Calculated properties

Crystal & Method & Shortest Zr-Al distance (adsorbate Zr, surface Al) [Å] & Minimum Zr-Zr bond length between adsorbate and surface [Å] & Shortest C-Al distance (adsorbate C, surface Al) [Å] & Shortest F-Al distance (adsorbate F, surface Al) [Å] & r(Zr–C) within the adsorbate [Å] & r(C–C) within the adsorbate [Å] \\
\hline
Zr(C2H4)F3 at Al-terminated ZrAl3(110) (D0₂₃ phase) & rev-vdW-DF2 & 2.86 & 2.91 & 2.06 & 1.90 & 2.51 & 1.54 \\